First-principles data

| compound | symmetry | theory | formation energy per atom [eV/atom] |
|---|---|---|---|
| KSnH3 | Cm, No. 8 | r²SCAN+rVV10 | -0.09 |